Simulation summary

formula, space group, system, theory, remark, net spin magnetization integrated over the cell [Bohr magnetons], largest atomic spin magnetic moment [Bohr magnetons]
TiRuFeGe, F-43m, "neutral Ge vacancy (VGe), 32 atoms per supercell", DFT-LDA, "doubtful: the moment doesn't fit the electron count, so bands are partly filled on this k-mesh", 2.755, 0.635
CuB2SnO6, P-1, "S substituting for O (site 1 of 3), 1 in 18", r²SCAN, -, 3, 0.728